Simulation summary

formula & case & functional & remark & average ICOHP(H–Pd) (added H at fcc site, bound to 3 Pd) [eV] & average ICOBI-derived bond order between an added H atom in an fcc hollow and its 3 bonded Pd neighbors \\
\hline
Pd(111) + 7.6 H/nm² (adsorbed on the bare surface) & surface unit cell of 0.79 nm² & r2SCAN+rVV10 & from a provisional projection; its electronic state is in doubt; r2SCAN+rVV10's magnetism here may be an artefact & -1.69 & 0.25 \\